Calculated properties

Formula, Space group, Method, Shear modulus [GPa], Young's modulus E [GPa]
orthorhombic Be2PN3, Cmc21, r2SCAN meta-GGA, 195, 456
β′-molybdic anhydride, -, r2SCAN+U, 42, 90
BeW6O12, R3, r2SCAN meta-GGA, 90, 225
cubic TaMo3, Fm-3m, r2SCAN meta-GGA, 108, 285
tetragonal LiHg2InTe4, I-4, r2SCAN meta-GGA, 13, 34
AgAl4Sb3Te2, I-4m2, r2SCAN+rVV10, 24, 62
cubic MgPdBe4, F-43m, r2SCAN meta-GGA, 127, 287
rhombohedral Sc3In5O12, R-3, r2SCAN meta-GGA, 69, 183
monoclinic divanadium pentoxide, Cc, r2SCAN+D4, 28, 68
W2MoS6, P63/mcm, r2SCAN+rVV10, 34, 86
rhombohedral Li4Al3Te6I, R3, r2SCAN meta-GGA, 13, 34
SnGe2Si5, R-3m, r2SCAN meta-GGA, 56, 137